Simulation summary

Compound  Symmetry  Case  Method  Remark  Result
non-crystalline AlOF  -  reaction Al* + 3 F* + 2 Si(CH3)3(OCH3)(g) → Al vacancy + AlF(OCH3)2(g) + 2 SiF(CH3)3(g) at a top Al atom (originally bonded to 4 F and 2 O), 1.39 nm² cell of a rebuilt version of the surface  HSE06-D3(BJ)//r²SCAN+rVV10  r2SCAN+rVV10 missed its lab check on which materials etch; one site of one small amorphous model  overall reaction energy per removed atom 5.21 eV
gaseous TaBr2⁻  -  triplet, anion of: tantalum dibromide  ωB97X-D3(BJ)  a ground state's spin is unsure  harmonic vibrational frequency of mode 1 of 4 (ascending order) 43 cm^-1; harmonic vibrational frequency of mode 2 of 4 (ascending order) 43 cm^-1; harmonic vibrational frequency of mode 3 of 4 (ascending order) 199 cm^-1; harmonic vibrational frequency of mode 4 of 4 (ascending order) 250 cm^-1
gas-phase ion-pair formation e⁻ + Sb(SiMe3)2 → Sb(SiMe3)⁻ + SiMe3⁺ + e⁻  -  -  ωB97M-V//ωB97X-D3(BJ)  not checked against measurements  0 K thermochemical threshold energy 7.14 eV
TiCl4 on monoclinic ZrO2(001) after fluorination to 7.5 bridging F per square nanometre  -  not dissociated, surface concentration 0.93E14 cm-2  r²SCAN+rVV10  -  shortest Cl-Zr bond length between adsorbate and surface 2.64 angstrom; shortest Ti-O bond length between adsorbate and surface 1.90 angstrom; largest Δr(Ti–Cl) upon adsorption 0.251 angstrom
an intermediate of the gas-phase ligand exchange MoO2F2 + BH3 → MoH(O)2F + BH2F  -  singlet, whose only reacting bonds are the old Mo-F and the new Mo-H, off the path  PBE0-D3(BJ)//ωB97X-D3(BJ)  not checked against measurements  enthalpy relative to the separated reactants at 298 K -90.6 kJ/mol
cubic diamond (C)  -  H_i, charge 0, spin 1/2, about D3d symmetry, nucleus: H with 2 C at 1.13 Å, part of the defect, 1.13 Å from the atom with the most spin  PBEsol on HSE06 geometries  -  A_iso(¹H) -55.0 MHz; T(¹H) (A∥ = A_iso + 2T) 68.9 MHz; Voronoi spin population of the atom 0.115 electrons
wz-Zn0.67Mg0.33O with Ce and compensating vacancies on 2.08% and 2.08% of the cation lattice sites, respectively  -  unstressed, disorder represented by a single Zn30Mg16CeO48 quasirandom cell  DFT (r2SCAN)  not checked against measurements  a-axis lattice parameter 3.245 angstrom; lattice constant c 5.201 angstrom
Mo1 P1 Zr1  P-62m, #189  r2SCAN lattice parameters and atomic positions  PBEsol + Boltzmann transport with a constant relaxation time  the same calculation in r2SCAN missed its lab check on Hall coefficients for a constant mean free path; the mean Hall coefficient's sign depends on the scattering that is assumed; so anisotropic that a polycrystal's value can lie far from the mean  weak-field ordinary Hall coefficient at 295 K with the magnetic field along the a axis 2.72 ×10⁻¹⁰ m³/C; 295 K low-field ordinary Hall coefficient (B along c, electrons negative, holes positive) -1.72 ×10⁻¹⁰ m³/C; directionally averaged low-field Hall coefficient R0 at T = 295 K 1.24 ×10⁻¹⁰ m³/C
P21/c monoclinic phase of Hf0.5Zr0.5O2 with Al dopants at 12.5% of cation sites and charge-neutralizing O vacancies at 3.12% of sites  -  epitaxially strained to the (001) plane of the polar phase at -2% biaxial strain, in its own lowest-energy orientation, single Hf14Zr14Al4O62 SQS  r²SCAN+rVV10  -  effective coordination number of O 3.2; mean bond length around O 2.074 angstrom
Si3N4 (amorphous, 4.3 NH2 + 4.3 NH per nm²)  -  O atom (bonded to C and Hf; accepting an H bond from N; one of 3 alike) of intact adsorbed Hf(OMe)4, coverage 0.86 × 10¹⁴ cm⁻²  r²SCAN ΔSCF on r²SCAN+rVV10 geometries  its lab check passed, but had no case like this; one small patch, and a learned potential made the glass; the surface is metastable, as it has a lower form  O 1s XPS binding energy referred to the vacuum level of the surface before adsorption and calibrated to a single measured peak 535.49 eV
thermal ALD of CuAl2 on Al-terminated θ-CuAl2(001) from [Cu(Me-amd)]2, then Al(CH3)3, then H2  -  doses: 10 Pa for 2 s then 100 Pa for 10 s then 100 Pa for 10 s, with 5 s purges, Me-amd: N,N'-dimethylacetamidinate  a mean-field microkinetic model on r²SCAN+rVV10//rev-vdW-DF2 (worse than guessing on published processes)  this model missed its lab check; growth from the precursor alone may be false; the precursor already loosens a ligand as it lands; the model has no sink for the precursor's carbon, so any that stays limits growth; saturation is unsure, as dense layers rebuild the surface; the cycles deposit an excess of the co-reactant's metal, off the film's composition, with solid AlN favoured; the co-reactant alone keeps depositing its own metal  net number of Al atoms deposited per unit area per cycle at 400 °C 69 atoms/nm²; net number of Cu atoms deposited per unit area per cycle at 400 °C 0.39 atoms/nm²
rearranged configuration of the OH-covered amorphous InGaZnO4 surface after exchange of 1.7 OH groups per nm² for F  -  reaction OH(surface) + 1/2 F2(g) → F(surface) + 1/2 O2(g) + 1/2 H2(g), A = 1.16 nm² per surface cell  HSE06//r²SCAN+rVV10  not checked against measurements; one patch of a glass that a learned potential made  average reaction energy from zero to this coverage -0.71 eV
wurtzite AlN  P63mc  Au on Al's site, charge -2, no free-carrier scattering, 1e20 defects/cm³, 300 K, relaxation-time approximation  r²SCAN + T-matrix and Boltzmann transport  this method missed its lab check on dopants that give free carriers; the defect's scattering is probably a little low; may not be converged in the phonon mesh; rough, as an atom is too loosely held to be harmonic  ν at 50% cumulative κL 4.9 THz; mean free path below which phonons carry 50% of the heat 120 nm
gaseous Te(vinyl)Cl⁻  -  doublet, anion of: chloro(vinyl)tellurium  ωB97X-D3(BJ)  -  zero point energy (ZPE) 1.147 eV; lowest harmonic frequency 49 cm^-1; ω_max (harmonic) 3208 cm^-1
C2H2 adspecies on the Si termination of C54 TiSi2(111)  -  -  r²SCAN+rVV10//rev-vdW-DF2  the same calculation in rev-vdW-DF2 missed its lab check on binding energies  Gibbs adsorption energy within the harmonic approximation at 200 °C and 10 Pa -1.32 eV; Gibbs adsorption energy within the harmonic approximation at 300 °C and 10 Pa -1.06 eV; Gibbs adsorption energy within the harmonic approximation at 400 °C and 10 Pa -0.80 eV
5-layer stack of GaS in AbbA CaaC AbbA CaaC AbbA stacking  -  atomic planes listed from the bottom, A/B/C for anions and a/b/c for cations  r²SCAN+rVV10  not checked against measurements  conduction band minimum at M relative to the top vacuum level -3.883 eV; proportion of the conduction-band-edge state localised in layer 1 from the bottom 3 %; proportion of the conduction-band-edge state localised in layer 2 from the bottom 22 %; proportion of the conduction-band-edge state localised in layer 3 from the bottom 52 %; proportion of the conduction-band-edge state localised in layer 4 from the bottom 22 %; proportion of the conduction-band-edge state localised in layer 5 from the bottom 3 %
gas-phase reaction SiCl2(PMe3) → SiCl2 + PMe3  -  -  PBE0-D3(BJ)  not checked against measurements  DH_298 (bond dissociation enthalpy) 125.2 kJ/mol; ΔrS(298 K, 1 bar) 157 J/(mol K)
amorphous phase of In-Ga-Zn-O with 1:3:2 cation stoichiometry  -  Zn atom (neighbours O at 1.90, 1.96, 1.98 and 2.05 Å; nearest metal Zn at 2.84 Å; 4.66 Å from the defect) at interstitial H (charge 0; as H on metal; nearest metals Zn at 1.6 Å, In at 2.2 Å, Ga at 2.5 Å, Ga at 3.1 Å and Ga at 3.2 Å)  LAK on r²SCAN geometries  a learned potential made the glass; the structure isn't a minimum in HSE06; this form is never the stable one in HSE06  s-orbital spin population in the atom's PAW sphere -0.004 electrons; p component of the local spin magnetization in the PAW sphere -0.003 electrons; atomic d spin population ρd within the PAW radius 0.043 electrons
H-covered Al(110) at a coverage of 4.4 H atoms/nm², starting from the clean surface  -  A = 0.90 nm² per surface cell  r²SCAN+rVV10  a rebuilt layer, which a real surface needn't reach; from a provisional projection  average ICOHP per intact Al–Al back bond before the surface is modified, for a lifted surface Al that goes on to bind 4 added H -2.68 eV; average ICOHP per intact back bond to Al on the modified surface (raised surface Al coordinated by 4 added H) -2.12 eV
the gas-phase reaction RuO4 + cyclo[NHSiH2NHSiH2] → RuO3(cyclo[NSiH2NHSiH2])(OH)  -  second reactant: a molecular model of a silazane ring of two Si; surface modeled: silicon nitride  ωB97M-V//ωB97X-D3(BJ)  not checked against measurements; a structure keeps a stray imaginary mode; a species has a lower, rearranged form  enthalpy change from reactants to products at 298 K 101.7 kJ/mol; Gibbs free energy of reaction at 100 °C and 1 bar 161.5 kJ/mol; Gibbs free energy of reaction at 200 °C and 1 bar 178.1 kJ/mol; Gibbs free energy of reaction at 300 °C and 1 bar 194.5 kJ/mol; Gibbs free energy of reaction at 400 °C and 1 bar 210.8 kJ/mol
Sc substituting for Al at the asymmetric 35.4° grain boundary (1 -4 1)/(-11 -4 5) (Σ27) in L12 Al3Sc  -  lowest arrangement found, 0.94 antisite atoms per nm²  LAK + Landauer transport  the same calculation in r2SCAN missed its lab check on pure metals' clean boundaries  specific resistance 1.81 fΩ m²; average reflection probability R for electrons incident from the (1 -4 1) grain 51.3 %; average reflection probability R for electrons incident from the (-11 -4 5) grain 50.1 %; ballistic Landauer conductance per unit area 0.2807 ×10¹⁵ S/m²
HfHCl⁻ + H dissociation channel of electron attachment to an isolated HfH2Cl molecule  -  -  PBE0-D3(BJ)//ωB97X-D3(BJ)  not checked against measurements  0 K thermochemical threshold energy 2.19 eV
amorphous In-Ga-O with In:Ga = 1:2  -  O atom (neighbours Ga at 1.80 Å (which has 5 O), Ga at 1.89 Å (6 O), In at 2.14 Å (6 O)), non-defective cell, melt-quench realization 2  r²SCAN ΔSCF  not checked against measurements; a learned potential made the glass  O 1s BE shift vs. mean O BE of the defect-free film -0.49 eV
amorphous Al2O3 bearing 7.2 OH per nm², with adsorbed NH  -  coverage 0.90 per nm², reacted: NH2 (with H from the surface, on O)  RPBE-D3//r²SCAN+rVV10  not checked against measurements; one small patch, and a learned potential made the glass; the surface is metastable, as it has a lower form; other products may be lower  E_ads for reactive adsorption from the gas phase (negative if exothermic) -2.15 eV